DFT results

Ag2Ga3As4 (P-4m2) was studied in r2SCAN, where its ΔEf equals -0.2 eV atom⁻¹.
Within r2SCAN, La4Be61Si6 (P321) is found to have a ΔEf of -0.1 eV atom⁻¹.